crystal, space group, method, remark, energy of mixing from Ta2WCo9 and Nb2WCo9 in the R3m structure [meV/atom]
rhombohedral Ta-Nb-W-Co compound TaNbWCo₉, R3m, RPBE, doubtful: it includes the strain energy of another functional's geometry, 0.091